Simulation summary

Formula, Space group, Case, Theory, Remark, Result
SnHgSe (11-20) surface, "P3m1, no. 156", 6.2 Å film, DFT-HSE06, -, calculated smallest direct gap 1.784 eV
ZnCd2Se3 (010) surface, "Imm2, no. 44", 12.6 Å film, DFT-HSE06, -, electron affinity 4.05 eV
Ga2PtY2, -, "(010)-oriented slab, about 8 Å thick (on the ordered crystal's own axes), with Ge for the outermost Ga", HISS, -, work function 3.78 eV
SnSi3CGe3, R3m, "In substituting for Sn, 1 in 4", DFT-r2SCAN, -, substitution energy -0.11 eV
Al3NiHf2, "P63/mmc, no. 194", "neutral antisite aluminum on the nickel sublattice (Al_{Ni}), 36-atom cell, from the pure elements", SCAN+rVV10, doubtful: it includes the strain energy of another functional's geometry, formation energy 0.42 eV
chalcopyrite zinc germanium diphosphide, "I-42d, no. 122", "silver replacing germanium (Ag_{Ge}), 1 in 8", DFT-r2SCAN, "doubtful: the moment doesn't fit the electron count, so bands are partly filled on this k-mesh", net spin moment of the cell 0.873 μB; largest spin moment on one atom 0.084 μB
Y2MgF8 (001) surface, "C2/m, no. 12", 12.9 Å film, DFT-r2SCAN, -, ionization energy 8.21 eV
TaVO4 (010) surface, "P21/c, no. 14", 4.7 Å film, DFT-HSE06, -, ionization energy 7.03 eV